[PBE0-D3(BJ)] gaseous [CdF2]2: shortest Cd-F distance (centre to ligand) = 1.944 Å, longest Cd-F distance (centre to ligand) = 2.126 Å, intrinsic atomic orbital charge on the central Cd = 1.57 e, Bader charge on the central Cd = 1.43 e, distance between the two central atoms = 3.333 Å